DFT results

A sheet of TiSe2 was studied in DFT-PBEsol, where its average distance from each atom to its closest neighbor equals 2.534 Å, its geometric thickness (center to center of the outermost atoms) equals 3.113 Å, its lattice parameter along the a axis equals 3.464 Å and its avg. NN distance at the Ti site (6 neighbors) equals 2.534 Å.
Within DFT-PBE, NiAs-type CrTe (strained +2.25% in shear between [11-20] and [0001]) is found to have an average distance from each atom to its closest neighbor of 2.821 Å, a shortest bond length from Cr to its first coordination sphere of 2.821 Å and a distance from chromium to the furthest atom in its first coordination sphere of 3.131 Å.
Within DFT-PBE, WC (P6_3/mmc, no. 194) (at the lattice parameters of HfC) is found to have an average distance from each atom to its closest neighbor of 2.371 Å and an avg. NN distance at the W site (6 neighbors) of 2.371 Å.
BaSnO2 (P4/nmm, no. 129) (at the lattice parameters of PbSnO2) was studied in rev-vdW-DF2, where its average distance from each atom to its closest neighbor equals 2.282 Å and its avg. NN distance at the Ba site (4 neighbors) equals 2.387 Å.
ilmenite-type ZnGeO3 (R-3) (+1% biaxial strain in the (10-10) plane, other dimensions held) was studied in DFT-PBE, where its average distance from each atom to its closest neighbor equals 1.936 Å, its shortest bond length from Zn to its first coordination sphere equals 2.023 Å and its distance from zinc to the furthest atom in its first coordination sphere equals 2.031 Å.
monoclinic HfO2 ([010] axis strained by +2.4%, remaining dimensions unchanged) was studied in DFT-PBE, where its average distance from each atom to its closest neighbor equals 2.106 Å, its shortest bond length from Hf to its first coordination sphere equals 2.072 Å and its distance from hafnium to the furthest atom in its first coordination sphere equals 2.327 Å.
A sheet of HfZrAs2I2 was studied in DFT (LDA), where its average distance from each atom to its closest neighbor equals 2.763 Å, its geometric thickness (center to center of the outermost atoms) equals 7.606 Å, its lattice parameter along the a axis equals 4.151 Å and its avg. NN distance at the As site (4 neighbors) equals 2.645 Å.
Within DFT-PBE, RbCuTe (P4/nmm) (+1% biaxial strain in the (001) plane, other dimensions held) is found to have an average distance from each atom to its closest neighbor of 3.036 Å, a shortest bond length from Cu to its first coordination sphere of 2.766 Å and a distance from copper to the furthest atom in its first coordination sphere of 2.766 Å.
YSc3GaN5 (Cm, no. 8) (at the lattice parameters of YSc3InN5) was studied in DFT-PBEsol, where its average distance from each atom to its closest neighbor equals 2.200 Å and its avg. NN distance at the Ga site (6 neighbors) equals 2.286 Å.
SbPO5 (C2/c, no. 15) (strained +3.6% in shear between [010] and [100]) was studied in DFT (LDA), where its average distance from each atom to its closest neighbor equals 1.644 Å, its shortest bond length from Sb to its first coordination sphere equals 1.914 Å and its distance from antimony to the furthest atom in its first coordination sphere equals 2.012 Å.
Within DFT-PBE, a sheet of VW2S5Se (at the lattice parameters of NbW2S5Se) is found to have an average distance from each atom to its closest neighbor of 2.412 Å, a geometric thickness (center to center of the outermost atoms) of 3.220 Å and an avg. NN distance at the V site (6 neighbors) of 2.423 Å.
Hf2GeO6 (P-3m1, no. 164) (at the lattice parameters of Hf2SnO6) was studied in DFT-PBEsol, where its average distance from each atom to its closest neighbor equals 2.156 Å and its avg. NN distance at the Ge site (8 neighbors) equals 2.142 Å.
Pt2GeSi (Pmc2_1, no. 26) (+3% biaxial strain in (001), no Poisson relaxation) was studied in DFT-r2SCAN, where its average distance from each atom to its closest neighbor equals 2.439 Å, its shortest bond length from Pt to its first coordination sphere equals 2.382 Å and its distance from platinum to the furthest atom in its first coordination sphere equals 3.086 Å.
Within DFT-PBE, YAlO3 (R-3c, no. 167) (+2% biaxial strain in (0001), no Poisson relaxation) is found to have an average distance from each atom to its closest neighbor of 2.003 Å, a shortest bond length from Y to its first coordination sphere of 2.269 Å and a distance from yttrium to the furthest atom in its first coordination sphere of 2.269 Å.
Ba3HfTi2O9 (P4/mmm, no. 123) (strained +6.75% in shear between [100] and [001]) was studied in DFT-PBEsol, where its average distance from each atom to its closest neighbor equals 2.144 Å, its shortest bond length from Ti to its first coordination sphere equals 1.951 Å and its distance from titanium to the furthest atom in its first coordination sphere equals 2.034 Å.
Within DFT-PBEsol, Zr2VRu3Si3 (Amm2, no. 38) ([001] axis strained by +4.5%, remaining dimensions unchanged) is found to have an average distance from each atom to its closest neighbor of 2.550 Å, a shortest bond length from Si to its first coordination sphere of 2.392 Å and a distance from silicon to the furthest atom in its first coordination sphere of 2.801 Å.